Calculated properties

When the (010) surface of PdNi2B in Cmcm (8.3 Å film) is calculated with r²SCAN, the γ_surf is 1.9 J/m^2.

We ran MACE-MPA-0 (machine-learned potential) on the ordered Mg0.5Cd0.5Se (11-20) surface in R-3m, rhombohedral (5.9 Å film) and found that its γ_surf is 0.5 J/m^2.

When the ordered Sn0.5Ge0.25Si0.25O2 (100) surface in Imm2, orthorhombic (9.7 Å film) is calculated with rigid-ion Morse (force field), the γ_surf is 1.5 J/m^2.

When the MgZn2S3 (100) surface in I-4m2, tetragonal (5.8 Å film) is calculated with GGA-PBEsol, the γ_surf is 0.6 J/m^2.

We ran PBEsol+D3(BJ) on the GaAl2As3 (100) surface in Cmc21, orthorhombic (12.0 Å film) (remark: doubtful: it includes the strain energy of another functional's geometry) and found that its γ_surf is 1.0 J/m^2.

We ran HSE on the (001) surface of Ca3CrN3 in Cmcm (10.0 Å film) (remark: doubtful: it includes the strain energy of another functional's geometry) and found that its γ_surf is 0.8 J/m^2.

We ran SevenNet-0 (machine-learned potential) on the SrHOCl (11-20) surface in P63mc, hexagonal (10.3 Å film) and found that its γ_surf is 0.4 J/m^2.

When the Ti2CuAl3 (10-10) surface in P63/mmc, hexagonal (4.4 Å film) is calculated with r²SCAN+D3(BJ) (remark: doubtful: it includes the strain energy of another functional's geometry), the γ_surf is 2.1 J/m^2.

We ran HISS on the Zr6AlO (11-20) surface in R-3, rhombohedral (12.5 Å film) (remark: doubtful: it includes the strain energy of another functional's geometry) and found that its γ_surf is 2.2 J/m^2.

We ran SOGGA on the (110) surface of CdHg2Se2Te in Cmc21 (13.2 Å film) (remark: doubtful: it includes the strain energy of another functional's geometry) and found that its γ_surf is 0.2 J/m^2.

When the Y2RuF2 (100) surface in I4/mmm, tetragonal (3.5 Å film) is calculated with BEEF-vdW (remark: doubtful: it includes the strain energy of another functional's geometry), the γ_surf is 1.1 J/m^2.

When the TiTaNbIr (110) surface in F-43m, cubic (11.2 Å film) is calculated with GGA-PBEsol, the γ_surf is 2.7 J/m^2.

We ran GGA-PBEsol on the Zr2PtGe2 (100) surface in P4/mbm, tetragonal (13.1 Å film) and found that its γ_surf is 1.8 J/m^2.

When the Pt4Au (101) surface in I4/m, tetragonal (10.0 Å film) is calculated with GGA-PBEsol, the γ_surf is 2.1 J/m^2.

We ran r²SCAN on the LiCrSe2 (10-10) surface in P-3m1, trigonal (9.5 Å film) and found that its γ_surf is 0.7 J/m^2.

When the V5Si (100) surface in Cmmm, orthorhombic (6.1 Å film) is calculated with r²SCAN+D3(BJ), the γ_surf is 3.2 J/m^2.

When the Ta2NbW3 (010) surface in Cmmm, orthorhombic (13.6 Å film) is calculated with r²SCAN, the γ_surf is 3.0 J/m^2.

We ran LDA on the (11-20) surface of Sc2InSe in R-3m (3.6 Å film) (remark: doubtful: it includes the strain energy of another functional's geometry) and found that its γ_surf is 1.2 J/m^2.

When the (100) surface of V2MoB4 in Immm (4.5 Å film) is calculated with r²SCAN, the γ_surf is 3.5 J/m^2.

We ran HSE on the WCr4 (110) surface in I4/m, tetragonal (9.2 Å film) (remark: doubtful: it includes the strain energy of another functional's geometry) and found that its γ_surf is 3.8 J/m^2.

When the NbRhAu (110) surface in I4mm, tetragonal (11.9 Å film) is calculated with r²SCAN, the γ_surf is 1.6 J/m^2.

We ran HSE on the ScBiS3 (100) surface in P21/m, monoclinic (6.1 Å film) and found that its γ_surf is 0.4 J/m^2.

We ran HSE on the Tl2ZnF4 (100) surface in I4/mmm, tetragonal (8.2 Å film) and found that its γ_surf is 0.2 J/m^2.

When the (110) surface of FeSi2 in P4/mmm (5.7 Å film) is calculated with MACE-MPA-0 (machine-learned potential), the γ_surf is 1.6 J/m^2.

We ran PET-MAD-S 1.6 (machine-learned potential) on the SrPbSe2 (110) surface in P4/mmm, tetragonal (9.2 Å film) and found that its γ_surf is 0.4 J/m^2.

When the CoAg (10-10) surface in P-3m1, trigonal (9.3 Å film) is calculated with r²SCAN, the γ_surf is 1.0 J/m^2.

When the Ti2TaCo3 (101) surface in P4/mmm, tetragonal (11.0 Å film) is calculated with EAM (force field), the γ_surf is 2.0 J/m^2.

We ran vdW-DF2 on the NaLiTe (100) surface in Pnma, orthorhombic (11.4 Å film) (remark: doubtful: it includes the strain energy of another functional's geometry) and found that its γ_surf is 0.6 J/m^2.

We ran PBEsol+D3 on the ordered In0.4Ga0.2Al0.4Sb (100) surface in I-4m2, tetragonal (4.5 Å film) (remark: doubtful: it includes the strain energy of another functional's geometry) and found that its γ_surf is 0.6 J/m^2.

When the IrRhCoAl3 (110) surface in P4mm, tetragonal (6.2 Å film) is calculated with HSEsol (remark: doubtful: it includes the strain energy of another functional's geometry), the γ_surf is 2.4 J/m^2.

We ran r²SCAN on the Pt2Ni5Ga2 (110) surface in C2/m, monoclinic (13.5 Å film) and found that its γ_surf is 2.2 J/m^2.

We ran vdW-DF-cx on the (110) surface of FeRh2In in Fm-3m (6.5 Å film) (remark: doubtful: it includes the strain energy of another functional's geometry) and found that its γ_surf is 1.9 J/m^2.